First-principles data

gas-phase dissociative electron attachment e⁻ + Fe(iPr-amd) → Fe⁻ + iPr-amd, iPr-amd: N,N'-diisopropylacetamidinato; r2SCAN-D4//ωB97X-D3(BJ) (remark: not checked against measurements; a ground state's spin is unsure); thermochemical threshold energy at 0 K: 2.63 eV
dissociative electron attachment to gas-phase WHF$_5$ yielding WF$_5$⁻ + H; CCSD(T)//ωB97X-D3(BJ) (remark: not checked against measurements); thermochemical threshold energy at 0 K: -0.41 eV
reaction Ni(CO)$_3$(OH$_2$)(g) + e⁻ → Ni(CO)$_3$⁻(g) + H$_2$O⁺(g) + e⁻; PBE0-D3(BJ)//ωB97X-D3(BJ) (remark: not checked against measurements); thermochemical threshold energy at 0 K: 11.39 eV
gas-phase DEA pathway from Si(CF$_3$)$_3$ to the fragment anion CF$_3$⁻ and its neutral counterpart Si(CF$_3$)$_2$; B2GP-PLYP-D3(BJ)//ωB97X-D3(BJ) (remark: not checked against measurements); thermochemical threshold energy at 0 K: 0.62 eV
the gas-phase dissociative electron attachment e⁻ + GaHEt2 → GaHEt + C2H5⁻; ωB97M-V//ωB97X-D3(BJ) (remark: not checked against measurements); thermochemical threshold energy at 0 K: 3.22 eV
gas-phase dissociative ionization e⁻ + YH(vinyl)2 → YH(vinyl) + C2H3⁺ + 2 e⁻; CCSD(T)//ωB97X-D3(BJ) (remark: not checked against measurements); thermochemical threshold energy at 0 K: 12.20 eV
gas-phase dissociative ionization e⁻ + Ni(CNMe) → Ni + CNMe⁺ + 2 e⁻, CNMe: methyl isocyanide; B2GP-PLYP-D3(BJ)//ωB97X-D3(BJ) (remark: not checked against measurements; the double hybrid and the other functionals disagree); thermochemical threshold energy at 0 K: 13.88 eV
gas-phase dissociative ionization e⁻ + SiCl(OMe)2 → Si(OMe)2⁺ + Cl + 2 e⁻; PBE0-D3(BJ)//ωB97X-D3(BJ) (remark: not checked against measurements); thermochemical threshold energy at 0 K: 11.31 eV
gas-phase dissociative ionization e⁻ + GaMe(NH2) → GaMe⁺ + NH2 + 2 e⁻; ωB97M-V//ωB97X-D3(BJ) (remark: not checked against measurements); thermochemical threshold energy at 0 K: 9.87 eV
reaction CrCl$_4$(g) + e⁻ → CrCl$_3$⁺(g) + Cl(g) + 2e⁻; ωB97M-V//ωB97X-D3(BJ) (remark: not checked against measurements); thermochemical threshold energy at 0 K: 12.72 eV
gas-phase dissociative electron attachment e⁻ + InHEt2 → InEt2 + H⁻; CCSD(T)//ωB97X-D3(BJ) (remark: not checked against measurements); thermochemical threshold energy at 0 K: 2.27 eV
gas-phase dissociative ionization e⁻ + Te(SiMe3) → Te + SiMe3⁺ + 2 e⁻; B2GP-PLYP-D3(BJ)//ωB97X-D3(BJ) (remark: not checked against measurements); thermochemical threshold energy at 0 K: 9.08 eV
the gas-phase dissociative ionization e⁻ + TaMeCl → TaMe⁺ + Cl + 2 e⁻; PBE0-D3(BJ)//ωB97X-D3(BJ) (remark: not checked against measurements; a ground state's spin is unsure); thermochemical threshold energy at 0 K: 11.68 eV
gas-phase dissociative electron attachment e⁻ + Ti(MeCp)Cl3 → TiCl3 + MeCp⁻; ωB97M-V//ωB97X-D3(BJ) (remark: not checked against measurements); thermochemical threshold energy at 0 K: 1.38 eV
gas-phase dissociative electron attachment e⁻ + AlMe(OH)2 → AlMe(OH)⁻ + OH; B2GP-PLYP-D3(BJ)//ωB97X-D3(BJ) (remark: not checked against measurements); thermochemical threshold energy at 0 K: 4.55 eV
process e⁻ + TaO$_2$(OH) → TaO$_2$⁻ + OH (DEA, gas phase); ωB97M-V//ωB97X-D3(BJ) (remark: not checked against measurements); thermochemical threshold energy at 0 K: 2.72 eV
gas-phase electron-impact dissociative ionization Si(O)H(OH) + e⁻ → H⁺ + SiO(OH) + 2e⁻; CCSD(T)//ωB97X-D3(BJ) (remark: not checked against measurements); thermochemical threshold energy at 0 K: 17.37 eV
the gas-phase dissociative electron attachment e⁻ + Sn(OH)(Me-amd) → Sn(Me-amd)⁻ (rearranged) + OH, Me-amd: N,N'-dimethylacetamidinato; PBE0-D3(BJ)//ωB97X-D3(BJ) (remark: not checked against measurements; a ground state's spin is unsure); thermochemical threshold energy at 0 K: 3.66 eV
gas-phase dissociative electron attachment e⁻ + 4-ClC6H4NH2 → C6H4Cl⁻ (SMILES Clc1cc[c]cc1) + NH2, parent molecule: 4-chloroaniline; PBE0-D3(BJ)//ωB97X-D3(BJ) (remark: not checked against measurements); thermochemical threshold energy at 0 K: 3.17 eV
gas-phase dissociative electron attachment e⁻ + Si(O)MeCl → Si(O)Me + Cl⁻; CCSD(T)//ωB97X-D3(BJ) (remark: not checked against measurements); thermochemical threshold energy at 0 K: 1.02 eV
gas-phase dissociative electron attachment e⁻ + Ni(OH)(Me-amd) → Ni(Me-amd) + OH⁻, Me-amd: N,N'-dimethylacetamidinato; B2GP-PLYP-D3(BJ)//ωB97X-D3(BJ) (remark: not checked against measurements); thermochemical threshold energy at 0 K: 1.69 eV
dissociative electron attachment to gas-phase CoI$_2$ yielding I⁻ and CoI; B2GP-PLYP-D3(BJ)//ωB97X-D3(BJ) (remark: not checked against measurements); thermochemical threshold energy at 0 K: -0.31 eV
electron-impact fragmentation of AlCl3(PH3) gas into the cation AlCl2(PH3)⁺ and the atomic anion Cl⁻; ωB97M-V//ωB97X-D3(BJ) (remark: not checked against measurements); thermochemical threshold energy at 0 K: 7.88 eV
gas-phase dissociative electron attachment e⁻ + TiMeF → TiF⁻ + CH3; ωB97M-V//ωB97X-D3(BJ) (remark: not checked against measurements); thermochemical threshold energy at 0 K: 1.79 eV